- YRh3B2 in P6/mmm, Ga substituting for B, 1 in 12: r2SCAN+SOC density of states within about 0.4 eV of the Fermi level 0.356 states/eV per atom
- CoAl6Si2 in P-62m, Ge substituting for Si, 25% Ge: r2SCAN meta-GGA density of states within about 0.4 eV of the Fermi level 0.231 states/eV per atom
- tetragonal SnAlGa5 in P4/mmm, In_Sn, sublattice concentration 1/4: HSE06 hybrid DFT density of states within about 0.4 eV of the Fermi level 0.337 states/eV per atom
- monoclinic In5ZnPd6 in C2/m: HISS density of states within about 0.4 eV of the Fermi level 0.262 states/eV per atom